First-principles data

## non-crystalline In–Ga–Zn oxide with [In]:[Ga]:[Zn] = 2:1:1, O atom (of a hydroxyl; neighbours Ga at 1.93 Å (which has 4 O), Zn at 2.01 Å (5 O), In at 2.30 Å (6 O); H at 0.974 Å; 0.97 Å from the defect) at interstitial H (charge -1; as a hydroxyl; nearest metals Ga at 2.3 Å, Zn at 2.5 Å, In at 2.7 Å, In at 2.8 Å and Zn at 2.8 Å)
HSE06 ΔSCF on r²SCAN geometries results
remark: a learned potential made the glass; it may ionize in a larger cell; metals trap two of the electrons, and in HSE06 such forms are almost never as stable as charge +1; includes a lasting rearrangement of the glass; without the cell's charged background, about 0.2 eV higher per unit of positive charge
O 1s core-level binding energy shift relative to the O average in the defect-free film: 2.29 eV